Simulation summary

SevenNet-0 (machine-learned potential) gives TiMoIr2Co4 in Amm2 a V/N of 12.7 Å³/atom.
PET-OMAD-S (machine-learned potential) predicts that Pt2S3Te in P-1 (remark: doubtful: it includes the strain energy of another functional's geometry) has a relative energy E_rel (reference: Pm ordering) of 4.492 meV atom⁻¹.